DFT results

Si(111) with one H on each top Si atom, etch step (*Si)2SiF2 + HF(g) + NH3(g) → (*Si)SiF3 + *SiH + NH3(g) (HF breaking the Si-Si back bond, with NH3 as the proton's relay; once the site has reacted with 1 HF), 1.15 nm² cell | ωB97M-V//r2SCAN+rVV10 with a CCSD(T) cluster correction (remark: r2SCAN+rVV10 missed its lab check on barriers) | forward activation barrier from an intermediate state 0.73 eV | ΔE_TS (relative to the separated reactants) -0.07 eV | barrier for the reverse step, starting from the adsorbed products 1.43 eV | effective barrier including desorption, defined as the largest rise from any state to a later state 0.77 eV
Mo_4 cluster on hydroxylated α-Al2O3(0001) with 15.3 bridging OH groups per nm², lowest form found, unreacted with the surface | r2SCAN+rVV10 (remark: this method missed its lab check; rests on an intact structure that is metastable against reacting with the surface) | binding energy per atom relative to isolated adatoms (positive = bound) 1.95 eV | energy cost of splitting off one atom as an isolated adatom 3.10 eV
RuAl(110) (clean surface), N atom (in C8H24N4Ta; bonded to 2 C and Ta, and to Ru of the surface; one of 2 alike) of reacted Ta(NMe2)5 (split into C8H24N4Ta (on Al and Ru), C2H5N (on Al and Ru) and H (on Ru)), coverage 1.00 per nm² | r2SCAN on r2SCAN+rVV10 geometries (remark: other products may be lower) | Bader effective charge of nitrogen in the ground state -1.18 e | atoms-in-molecules (AIM) charge on N with the core vacancy present and its charge counted -1.17 e | Bader electrons gained by the adsorbate upon core-hole creation (overestimates the charge transfer) 0.72 | full span of initial-state N 1s XPS shifts within the set of like atoms (highest − lowest) 0.10 eV
Al(CH3)3Cl(a) + MoOCl3(a) → Al(CH3)2Cl(a) + MoO(CH3)Cl3(a) on a Mo(321) surface | harmonic transition-state theory on RPBE//rev-vdW-DF2 (remark: only an estimate, as no saddle converged; further bonds break past the saddle) | log10 of the forward rate constant in s⁻¹ at 200 °C, per site at unit coverages 5.2 | log10 of the forward rate constant in s⁻¹ at 300 °C, per site at unit coverages 6.6 | log10 of the forward rate constant in s⁻¹ at 400 °C, per site at unit coverages 7.6 | log₁₀(k_−1/s⁻¹), reverse step, per site with θ = 1 for each reacting adsorbate, T = 300 °C 5.2
C2H6 adsorbate on the mixed molybdenum/nitrogen termination of beta-Mo2N(001) | r2SCAN+rVV10//rev-vdW-DF2 (remark: the same calculation in rev-vdW-DF2 missed its lab check) | E_ad (negative = bound) -0.43 eV | formation energy referenced to gas-phase CH4 and H2 0.37 eV
the gas-phase dissociation CoOCl → CoCl + O | r2SCAN-D4//ωB97X-D3(BJ) (remark: not checked against measurements) | energy required to break the bond at T = 0 K 4.79 eV
gas-phase DEA reaction NHBr + e⁻ → NH⁻ + Br | CCSD(T)//ωB97X-D3(BJ) (remark: not checked against measurements) | thermochemical threshold E_th(0 K) 1.78 eV
Mn_4 on 2D hexagonal BN (monolayer), lowest heaped or upright form | r2SCAN+rVV10 | shortest Mn-Mn distance in the cluster 2.74 Å | minimum distance to surface N atoms 3.57 Å | Bader net charge on the supported cluster (positive = electron-deficient) 0.10 e | net spin magnetisation of the cluster by Hirshfeld partitioning 19.7 μB | adhesion energy relative to the free cluster frozen in its supported geometry (positive = bound) 0.45 eV
gaseous BMe2Et⁺, doublet, cation of: ethyldimethylborane | ωB97X-D3(BJ) | ZPE correction 3.786 eV
a-InGaZnO (In:Ga:Zn = 1:1:4), In atom (bonded to 6 O at 2.10 to 2.30 Å), defect-free, quenched sample 2 | DFT (r2SCAN) (remark: such values missed their lab check, which had only other elements; a learned potential made the glass) | nuclear quadrupole interaction constant C_Q(¹¹⁵In) -164 MHz | quadrupole asymmetry parameter η 0.42
copper (Fm-3m, No. 225), diffusion of interstitial I, at rest I takes a site of Cu and pushes that atom out, at the highest saddle for diffusion in three dimensions, I next to 8 Cu, host Cu displaced off the lattice sites | DFT (r2SCAN) | shortest I-Cu interatomic distance 2.31 Å | I offset from the closest perfect-lattice Cu position (a vacancy) 1.39 Å | I jump distance 2.32 Å
InGaZnO4 in the amorphous phase, Zn atom (bonded to 5 O; 3.47 Å from the defect) at interstitial H (charge -1; as a hydroxyl; nearest metals Zn at 2.5 Å, Zn at 2.6 Å, In at 2.6 Å, In at 2.8 Å and Ga at 2.9 Å) | HSE06 on r2SCAN geometries (remark: such values missed their lab check; a learned potential made the glass; metals trap two of the electrons, and in HSE06 such forms are almost never as stable as charge +1; includes a lasting rearrangement of the glass) | nuclear quadrupole coupling constant C_Q of ⁶⁷Zn 18.3 MHz
H-passivated Ge(111), reaction SiH2(g) + H* → SiH3* (insertion in a surface bond) at a surface Ge atom, 1.25 nm² cell | r2SCAN+rVV10 (remark: not checked against measurements; no saddle was found) | E_a from the start of the path 0.00 eV
gaseous PHF2, name: difluorophosphine | ωB97M-V//ωB97X-D3(BJ) (remark: not checked against measurements; the ion is at best metastable) | adiabatic electron affinity EA_ad -0.01 eV | anion vertical detachment energy 2.52 eV
zinc-blende Ge0.5Si0.5, point defect Ta_{i} | hybrid DFT (HSE06) (remark: a lower state may be missing; spin-orbit coupling matters here, and is left out; less sure for a partly filled d or f shell; a charge may not be stable; this method missed its lab check) | (2+/+) defect level above the top of the valence band 0.16 eV | (2+/+) defect level below the bottom of the conduction band 0.93 eV
reaction Ru(acac)* → Ru* + acac* on Ru(0001), acac: acetylacetonate | optB88-vdW//rev-vdW-DF2 (remark: the same calculation in rev-vdW-DF2 missed its lab check) | activation energy from the adsorbed reactant 0.67 eV